Simulation summary

Calculations on Ni5Ga3Si2 (space group Cmcm) with DFT (r2SCAN) yield a real permittivity ε′ at 633 nm of -0.33 and an optical dielectric constant (imaginary part, 633 nm) of 12.

Calculations on ScCr$_{2}$S$_{4}$ (space group Imma) with DFT (r2SCAN) yield a Sc 3d partial density of states at the Fermi level per eV per Sc atom of 0.38, a Cr 3d partial density of states at the Fermi level per eV per Cr atom of 0.66 and a S 3p partial density of states at the Fermi level per eV per S atom of 0.15.

With DFT (r2SCAN), we obtain for SrCa2Pd2 (space group P4/mbm) a spectral width of the hyperbolic regime of 0.00 eV and an avg. Im ε$_{inter}$ for λ from 800 to 2500 nm of 36.

With DFT (r2SCAN), we obtain for WTeO6 (space group R-3) an electron mass m* in the basal (ab) plane of 0.64 mₑ and an electron effective mass along c of 0.62 mₑ.

Calculations on Ni$_{3}$Pt$_{4}$Ga (space group I4/mmm) with DFT (r2SCAN) yield a Fermi-level DOS including spin-orbit effects of 0.79 per eV per atom.

With r2SCAN+rVV10, we obtain for Cs$_{3}$TlSe$_{3}$ (space group C2/m) an electric field gradient V$_{zz}$ at Tl of 23.4 ×10²¹ V/m² and a η of the EFG at Tl of 0.60.

Calculations on SrHg$_{2}$CdF$_{8}$ (space group I$\bar{4}$m2) with DFT (r2SCAN) yield a Cd–F nearest-neighbor distance of 2.36 Å, a Hg–F nearest-neighbor distance of 2.41 Å and a Sr–F nearest-neighbor distance of 2.46 Å.

Calculations on α-BeBr$_{2}$ with r2SCAN+rVV10 yield an electron DOS effective mass of 0.55 mₑ, an effective conduction band density of states (300 K) of 1e+19 cm^-3, a ΔE to next CB of 0.12 eV, a hole eff. mass of 3.2 mₑ, a DOS effective mass m*$_{DOS}$ (holes) of 5.4 mₑ and a hole effective density of states (Nv) at 300 K of 3.1e+20 cm^-3.